α-cristobalite SiO2(101) with 4.9 single silanols per nm², band of the Hf-O stretch of OH bonded to Hf (mixed with the bend of OH bonded to Hf; the 3rd highest in wavenumber of 3 such; 2 modes per cell) at the reacting site before the step Hf-O-H* + SiH(NMe2)3 → Hf-O-SiH(NMe2)2* + HNMe2 (earlier: HfCl4 binds at O-H and loses Cl as HCl, then H2O replaces the grafted group's Cl with OH, releasing HCl (three times)), 1.6 nm² cell / rev-vdW-DF2 (remark: not checked against measurements) / infrared intensity (per cell, field normal to the surface) 6.2 km/mol
baddeleyite-type hafnium(IV) oxide, Mg at the Hf position complexed with Sc at the Hf position, most stable configuration of each charge state / DD-r2SCAN (remark: the pair may not be bound; not checked against measurements) / relaxation volume (charge -3, Fermi level at the valence band top) 5.5 Å³ / relaxation volume (charge -3, Fermi level at the conduction band bottom) 1.8 Å³ / slope of the formation energy with tensile biaxial strain in the (001) plane (charge -3, Fermi level at the valence band top) -94 meV/% / slope of the formation energy with tensile strain under uniaxial stress along [100] (charge -3, Fermi level at the valence band top) -150 meV/%